We ran PBE0@PBE on a sheet of Bi4TeSe5 (remark: doubtful) and found that its IP is 6.50 eV.
When a two-dimensional (2D) nanosheet of cadmium iodide (+1% in-plane biaxial strain) is calculated with HSE06@PBE, the IP is 7.01 eV.
We ran DFT (PBE) on a two-dimensional (2D) nanosheet of CdSiCl6 and found that its IP is 7.60 eV.
We ran HSE06 hybrid DFT on a two-dimensional (2D) nanosheet of BiSbSTe2 (-1% in-plane biaxial strain) and found that its IP is 5.42 eV.
We ran r2SCAN meta-GGA on a sheet of BiScSeTe2 (+1.2% uniaxial strain along a shortest lattice vector) and found that its IP is 5.58 eV.
When a two-dimensional (2D) nanosheet of MoSeTe is calculated with rSCAN (remark: doubtful), the IP is 5.79 eV.
We ran PBE0@PBE on a two-dimensional (2D) nanosheet of HfPtS2Se2 (+1.6% in-plane biaxial strain) (remark: doubtful) and found that its IP is 6.74 eV.
We ran DFT-LDA on a two-dimensional (2D) nanosheet of ordered InSe0.5S0.5 (remark: doubtful) and found that its IP is 6.37 eV.